compound	symmetry	method	shear modulus [GPa]	Young's modulus [GPa]
chalcopyrite TlAgS₂	-	r2SCAN	13	36
dehydroxylated pyrophyllite (Al2Si4O11)	P-1	r²SCAN+D4	37	90
tetragonal HgCdS₂	P4̄m2	r²SCAN+rVV10	14	40
MnBe2	P63/mmc	r2SCAN	154	309
orthorhombic LaYO₃	Ibca	r2SCAN	51	136
triclinic Hf₇N₈	P1̄	r²SCAN+rVV10	173	423
Zr2Fe3Ge	P63/mmc	r2SCAN	91	222
monoclinic SrCaLaBiO₆	Pc	r2SCAN	57	147
monoclinic Mg₄ZnO₅	C2/m	r2SCAN	119	291
Sc6SeS3	P21/m	r2SCAN	46	117
tetragonal Sc₂Ir₅SiB₂	P4/mbm	r2SCAN	136	349
cubic GdPd₃	Pm3̄m	r2SCAN	57	150